octamethylcyclotetrasiloxane adsorbed on α-cristobalite SiO2(101) with 4.9 single silanols per nm², coverage 0.61 per nm², intact; r2SCAN+rVV10; shortest H···O hydrogen-bond distance (surface O-H donor): 1.84 Å; largest change in silicon-oxygen bond length on adsorption: 0.020 Å; largest change in silicon-carbon bond length on adsorption: -0.013 Å